Simulation summary

crystal; case; method; remark; isotropic hyperfine interaction constant of the ¹⁷O nucleus [MHz]; ¹⁷O hyperfine tensor eigenvalue closest to zero [MHz]; principal ¹⁷O HFCC (middle in magnitude) [MHz]; largest-magnitude ¹⁷O A-tensor principal component [MHz]
non-crystalline InGaZnO₄; "O atom (neighbours Ga at 1.84 Å (which has 4 O), Zn at 1.95 Å (4 O), In at 2.12 Å (4 O); 3.2 Å from the defect) at an O vacancy (charge +1; the missing O was bonded to 1 In and 3 Zn; nearest metals Zn at 2.0 Å, In at 2.1 Å, Zn at 2.2 Å, Zn at 2.5 Å and Zn at 3.4 Å)"; HSE06 on r2SCAN geometries; "not checked against measurements; a learned potential made the glass; it may ionize in a larger cell; this form is never the stable one in HSE06"; -54.6; -44.0; -44.3; -75.5